r2SCAN+U run on Ba3MnSb2O9 [C2/c] finished: absolute value of the spin moment μS at the Mn site (SOC included) = 4.21 μB